Simulation summary

Within rev-vdW-DF2, the loss of one H atom from adsorbed NH₃ to the Mo(110) surface, leaving NH₂* and H*, at a C₆H₆ precoverage of 1.7 per nm² (1.75 nm² cell) (remark: not checked against measurements) is found to have a ΔE of reaction with adsorbates at infinite separation of -1.02 eV. Within r2SCAN+rVV10, the reaction C3H9OSi* + H2O → C3H10OSi + OH* at a full inhibitor layer of (dimethylamino)trimethylsilane (bound by SiMe3(NMe2) + H* → SiC3H9* + C2H7N; 2.7 per nm²) on a-MoO₃ with 4.1 OH/nm² (Mo native oxide model) (1.46 nm² cell) (remark: this method missed its lab check on layers' densities and losses; one patch of a glass that a learned potential made) is found to have a reaction energy to the adsorbed products, relative to the separated reactants of -0.07 eV, a net reaction energy with reactants and products at infinite separation of 0.73 eV and a ΔE_des (gaseous product) of 0.80 eV. The reaction Ru(C6H6)(chd) → Ru(chd)* + C6H6* (Ru(C6H6)(chd) = (benzene)(1,3-cyclohexadiene)ruthenium) at a full inhibitor layer of bis(dimethylamino)dimethylsilane (bound by SiMe2(NMe2)2 → SiC4H12N* + C2H6N*; 1.1 per nm²) on clean TiN (100) facet (1.78 nm² cell) was studied in rev-vdW-DF2//r2SCAN+rVV10 (remark: not checked against measurements; its electronic state is in doubt), where its reaction energy to the adsorbed products, relative to the separated reactants equals -0.16 eV. NH₃* + O* → NH₂* + OH* on Ru(0001) predosed to 11.8 O per nm² (1.02 nm² cell) was studied in rev-vdW-DF2 (remark: not checked against measurements), where its ΔE of reaction with adsorbates at infinite separation equals 0.93 eV.